With BLYP, we obtain for SrCd₂SnSi [I4mm] (remark: doubtful) a density of states within about 0.2 eV of the Fermi level of 0.353 states/eV per atom. Calculations on Mg₂AuAg [Fm-3m] with WC yield a density of states within about 0.2 eV of the Fermi level of 0.271 states/eV per atom and a mean Fermi velocity of 12.71 10⁵ m/s.